monoclinic AlGaO3, (1 0 0) surface plane, film 17.5 angstroms in thickness by HSE06@PBE => E_vac − E_CBM 3.16 eV